First-principles data

[DFT-PBEsol] monoclinic Sc2In3AlN6 (Pm), Pb at the In position (PbIn) (site 2 of 3), 1 of 6 replaced (remark: doubtful): total magnetic moment per cell = 0.188 μB, largest atomic spin magnetic moment = 0.039 μB
[DFT-PBE] orthorhombic SnGeSi2O8 (Imm2), neutral Si monovacancy (VSi) (site 1 of 2), 36-atom supercell (remark: doubtful: the moment doesn't fit the electron count, so bands are partly filled on this k-mesh): total magnetic moment per cell = 3.805 μB, largest atomic spin magnetic moment = 0.545 μB
[DFT-PBEsol] gallium(III) arsenide, neutral Ga antisite on the As site (GaAs), 32-atom supercell (remark: doubtful: the moment doesn't fit the electron count, so bands are partly filled on this k-mesh): total magnetic moment per cell = 0.889 μB, largest atomic spin magnetic moment = 0.091 μB
[MS2] γ-nickel(II) orthosilicate, Bi at the Si position (BiSi), 1 of 4 replaced: total magnetic moment per cell = 15 μB, largest atomic spin magnetic moment = 1.644 μB